crystal  symmetry  method  largest static d for like polarisations [pm/V]  powder-averaged static d [pm/V]
chalcopyrite ZnSiAs2  -  r²SCAN, static, by perturbation theory  99.32  72.70
MgCd2ZnSe4  I-4  r²SCAN, static, by perturbation theory  21.01  15.38
TlCaPO4·6H2O  Pmn2_1  r²SCAN, static, by perturbation theory  1.74  1.04
RbBaBr3  R3c  r²SCAN, static, by perturbation theory  1.04  0.58
Li2C6N9H2Cl  P1  r²SCAN, static, by perturbation theory  3.20  1.658
HgZn2Se3  Cc  r²SCAN, static, by perturbation theory  76.79  54.48